Calculated properties

TPSS gives ordered Hf<sub>0.5</sub>Zr<sub>0.5</sub>C (space group P4/mmm) a density of states within about 0.4 eV of the Fermi energy of 0.147 states/eV per atom. LDA predicts that O<sub>i</sub>[0] in InGaNAs (space group P3m1) (36-site supercell) has a density of states within about 0.4 eV of the Fermi energy of 0.114 states/eV per atom. optB88-vdW gives ordered PtTe<sub>1.75</sub>S<sub>0.25</sub> (space group P3) a density of states within about 0.4 eV of the Fermi energy of 0.376 states/eV per atom. r2SCAN gives Bi<sub>Te</sub> (next to 2 Pt and 1 Zr) in a sheet of ZrPtSe<sub>2</sub>Te<sub>2</sub> (25% Bi-doped) a density of states within about 0.4 eV of the Fermi energy of 0.261 states/eV per atom. PBEsol predicts that V<sub>Se</sub>[0] in Cu<sub>3</sub>Se<sub>2</sub> (copper selenide) (space group Cm) (30-site supercell) (remark: doubtful) has a density of states within about 0.4 eV of the Fermi energy of 0.439 states/eV per atom. PBEsol gives V<sub>Cu</sub>[0] in intermetallic AlCu (space group R-3m) (32-site supercell) a density of states within about 0.4 eV of the Fermi energy of 0.346 states/eV per atom. LDA predicts that a neutral S vacancy (4-fold site) in V4GeS8 (space group I-4m2) (26-atom cell) has a density of states within about 0.4 eV of the Fermi energy of 0.568 states/eV per atom, a spin polarisation near the Fermi level of 6.77 %, a total spin moment m<sub>s</sub> of the cell of 3.513 μB and a maximum local spin moment of 1.068 μB. PBE predicts that ReO3 (space group P6322) (under +1.5% of biaxial strain in the (0001) plane) (remark: doubtful: the average over energy may be far from the value at the Fermi level itself, and can even change the other way) has a density of states within about 0.4 eV of the Fermi energy of 0.262 states/eV per atom. PBEsol predicts that intermetallic Ru<sub>2</sub>Co<sub>3</sub>Rh (space group P3m1) has a density of states within about 0.4 eV of the Fermi energy of 1.370 states/eV per atom, a spin polarisation near the Fermi level of -16.17 % and a maximum local spin moment of 1.427 μB. PBE predicts that Ta<sub>5</sub>VC<sub>6</sub> (tantalum vanadium carbide) (space group P-3m1) has a density of states within about 0.4 eV of the Fermi energy of 0.364 states/eV per atom. rSCAN gives intermetallic FePtNi<sub>4</sub> (space group P3m1) a density of states within about 0.4 eV of the Fermi energy of 1.095 states/eV per atom, a spin polarisation near the Fermi level of -71.82 % and a maximum local spin moment of 2.881 μB. r2SCAN+SOC predicts that Ru (elemental ruthenium) has a density of states within about 0.4 eV of the Fermi energy of 0.779 states/eV per atom. r2SCAN predicts that Nb<sub>2</sub>WVO<sub>8</sub> (niobium tungsten vanadium oxide) (space group P2/m) has a density of states within about 0.4 eV of the Fermi energy of 0.385 states/eV per atom, a spin polarisation near the Fermi level of 33.46 % and a maximum local spin moment of 1.256 μB. PBE predicts that In substituting for Zn in Y2PtZn (space group P4/mmm) (1 in 8) has a density of states within about 0.4 eV of the Fermi energy of 0.611 states/eV per atom. optB88-vdW predicts that Ga2NP (space group R3m) has a density of states within about 0.4 eV of the Fermi energy of 0.068 states/eV per atom. r2SCAN predicts that intermetallic PtCuAl<sub>3</sub> (space group P3m1) (+2% biaxial strain in the (0001) plane) (remark: doubtful) has a density of states within about 0.4 eV of the Fermi energy of 0.220 states/eV per atom. PBEsol gives LiMg14Zr (space group Amm2) a density of states within about 0.4 eV of the Fermi energy of 0.488 states/eV per atom. PBEsol gives Mn<sub>Ru</sub> in LaRu<sub>2</sub>Al<sub>2</sub>B (lanthanum ruthenium aluminum boride) (space group P4/mmm) (sublattice concentration 1/8) a density of states within about 0.4 eV of the Fermi energy of 0.486 states/eV per atom, a total spin moment m<sub>s</sub> of the cell of 0.024 μB and a maximum local spin moment of 0.028 μB. r2SCAN gives Hf<sub>Ta</sub> in VTaC<sub>2</sub> (vanadium tantalum carbide) (space group R-3m) (25% Hf-doped) a density of states within about 0.4 eV of the Fermi energy of 0.413 states/eV per atom. r2SCAN predicts that B2 TiOs (space group Pm-3m) has a density of states within about 0.4 eV of the Fermi energy of 0.171 states/eV per atom. PBE gives Co<sub>3</sub>NiB<sub>2</sub> (cobalt nickel boride) (space group Fmm2) a density of states within about 0.4 eV of the Fermi energy of 1.055 states/eV per atom, a spin polarisation near the Fermi level of -41.47 % and a maximum local spin moment of 0.799 μB. PBE predicts that Nb<sub>3</sub>B<sub>2</sub> (niobium boride) (space group P4/mbm) has a density of states within about 0.4 eV of the Fermi energy of 0.324 states/eV per atom. r2SCAN predicts that Pb<sub>Sb</sub> in La<sub>2</sub>Sb (lanthanum antimonide) (space group I4/mmm) (sublattice concentration 1/10) has a density of states within about 0.4 eV of the Fermi energy of 1.031 states/eV per atom. WC gives Y<sub>Sc</sub> in ScTe (scandium monotelluride) (space group P6<sub>3</sub>/mmc) (6.25% Y-doped) a density of states within about 0.4 eV of the Fermi energy of 0.636 states/eV per atom.